PBEsol gives a neutral interstitial Cu atom in Cr2F5 (chromium(II,III) fluoride) (C2/c, no. 15) (28-atom cell, Cr-rich) an E_form of 3.06 eV.